Simulation summary

[rev-vdW-DF2] Ir(MeCp)(cod) adsorbed on Ir(211) precovered with 1.1 (MeCp) per nm², 1.82 nm² cell, cod: 1,5-cyclooctadiene (remark: this method missed its lab check on clean surfaces; an adsorbate's ring lies on the surface, and has nearly left its metal; it binds differently on the clean surface): change in adsorption energy relative to the clean surface (positive = weaker binding) = 0.71 eV
[r2SCAN+rVV10//rev-vdW-DF2] Co(acac)2 adsorbed on Si-terminated CoSi2(111) precovered with 5.4 Cl per nm², 1.49 nm² cell, acac: acetylacetonate (remark: the same calculation in rev-vdW-DF2 missed its lab check on clean surfaces; may be bound too weakly, as this method favours another spin; it binds differently on the clean surface): change in adsorption energy relative to the clean surface (positive = weaker binding) = 0.32 eV
[RPBE//rev-vdW-DF2] CHOH adsorbed on Ru(10-15) precovered with 1.8 (Cp) per nm², 1.69 nm² cell (remark: the same calculation in rev-vdW-DF2 missed its lab check on clean surfaces; the clean surface's cell may differ in width): change in adsorption energy relative to the clean surface (positive = weaker binding) = -0.03 eV
[rev-vdW-DF2] CH3O(ads) on Rh(211) (1.7 CH3C5H4/nm² preadsorbed), simulation cell of 1.78 nm² in the surface plane (remark: this method missed its lab check on clean surfaces; the layer has a lower arrangement that the search missed; the clean surface's cell may differ in width): change in adsorption energy relative to the clean surface (positive = weaker binding) = 0.09 eV